First-principles data

formula  space group  system  method  computed band gap [eV]
SiGe5O12  Cm  -  HSE06  5.5
RbNaZnO₂  C2/c  -  HSE06  3.4
Ti2RuNi2Si5  P4/mmm  -  HSE06  0.0
CrPt4  P-1  -2.4% biaxial strain in the (100) plane  r2SCAN  0.0
MoVS₃Se  Pm  on the lattice of HfVS3Se  BEEF-vdW  0.0
Ba₃Nb₂TiO₉  P3̄m1  at 5 GPa  PBEsol  0.0
CrMoPt₆  P6̄m2  -  PBEsol+DMFT  0.0
K4HgP2  R-3m  +1% biaxial strain in the (11-20) plane  HSE06@PBE  1.5
TlZn₂I₅  C2  -  HISS+SOC  3.8
Ag7Al2  P-3m1  -  LAK  0.0
ScVTa₂O₈  P2  -1.5% biaxial strain in the (001) plane  PBEsol  0.0
Sb₃Ga₃N₅As  P3m1  -0.5% biaxial strain in the (0001) plane  N12  0.0